Calculated properties

Within PET-OMAD-S (machine-learned potential), PtRh$_2$Y$_3$ in #123 is found to have a bulk elastic modulus of 111 GPa.

CoNiTaTi in #216 was studied in DFT-PBEsol, where its bulk elastic modulus equals 203 GPa.